Within r2SCAN, the (0 0 1) surface of Sr$_{2}$VN$_{3}$ (space group #15) (12.2 Å slab) is found to have an electron affinity of 2.0 eV. FeTaNbO$_{6}$ (space group #8) was studied in HSE06, where its density equals 6.312 g/cm³, its mean distance to the nearest neighbour equals 1.870 Å, its lattice constant a equals 9.833 Å, its lattice constant b equals 3.773 Å, its lattice constant c equals 6.647 Å and its β of the conventional cell equals 114.7 °. Within r2SCAN+SOC, the point defect $\mathrm{Cd_{Mg}}$ (10-fold site) in BaMg$_{8}$Al$_{4}$ (space group #139) (site fraction 1/32) (remark: doubtful: it includes the strain energy of another functional's geometry) is found to have a substitution energy of -0.1 eV. MgMn$_{2}$SnO$_{6}$ (space group #146) was studied in r2SCAN+rVV10, where its calculated widest gap near the Fermi level equals 0.953 eV and its calculated gap between filled and empty levels equals 0.953 eV. Within r2SCAN, the neutral point defect $\mathrm{Va_{N}}$ (site 1 of 3) in Zr$_{4}$VC$_{2}$N$_{3}$ (space group #44) (30-atom supercell) is found to have a mean outward shift of the defect site's first shell of neighbours of 0.075 Å and a largest shift of a host atom of 0.119 Å. The point defect $\mathrm{Ta_{Hf}}$ in Ba$_{2}$HfSe$_{4}$ (space group #11) (site fraction 1/4) was studied in LDA, where its net spin moment of the cell equals 0.984 μB and its largest spin moment on one atom equals 0.410 μB. Within r2SCAN+D3(BJ), Zr$_{3}$S$_{2}$Te$_{2}$Se$_{2}$ (space group #1) is found to have a density of 5.128 g/cm³, a mean distance to the nearest neighbour of 2.660 Å, a lattice constant a of 6.599 Å, a lattice constant b of 6.605 Å, a lattice constant c of 7.340 Å and a mean distance from Se to its 3 nearest neighbours of 2.694 Å. The point defect $\mathrm{Sb_{As}}$ (4-fold site) in Ca$_{2}$Cu$_{4}$GeAs$_{3}$ (space group #21) (site fraction 1/9) was studied in LDA (remark: doubtful: it includes the strain energy of another functional's geometry), where its substitution energy equals 0.5 eV. Within PET-OMAD-S (machine-learned potential), P2S3 (space group Pnma) (remark: doubtful: it includes the strain energy of another functional's geometry) is found to have a formation energy of -0.1 eV per atom. Measurements on P2S3 (phase not stated) find a formation enthalpy of -19.2 kcal/mol (298 K). AuIn2 (space group Fm-3m) was studied in WC (remark: doubtful), where its density of states within about 0.4 eV of the Fermi level equals 0.310 states/eV per atom. Within optB88-vdW, the point defect $\mathrm{Hg_{Zn}}$ in MgTiZn$_{2}$ (space group #123) (site fraction 1/16) (remark: doubtful: it includes the strain energy of another functional's geometry) is found to have a substitution energy of 0.3 eV. The (10$\bar{1}$0) surface of Mn$_{5}$Ir (space group #189) (7.6 Å slab) was studied in LDA (remark: doubtful: it includes the strain energy of another functional's geometry), where its surface energy equals 4.0 J/m².